{"compound": "ZnSe(001) contacted by Au₃Cu", "method": "r2SCAN with HSE06 band edges", "remark": "this method failed its lab check", "electron barrier [eV]": 1.18, "hole barrier [eV]": 1.11}
{"compound": "B3 BeTe(110)/cubic AlAs(110) heterointerface", "method": "r2SCAN+rVV10", "remark": "this method missed its lab check", "conduction offset (film less substrate) [eV]": 0.67}
{"compound": "film of a-Si₀.₉Sc₀.₁O₁.₉₅ on Si", "method": "r2SCAN with hybrid band edges", "remark": "a learned potential made the glass; this method failed its lab check", "electron barrier [eV]": 2.849, "hole barrier [eV]": 5.161}
{"compound": "bilayer La₂GeI₂", "method": "r2SCAN+rVV10", "work of separation [J/m²]": 0.197, "shear stiffness [GPa/nm]": 7.4, "gap between the layers' outermost nuclei [Å]": 3.410}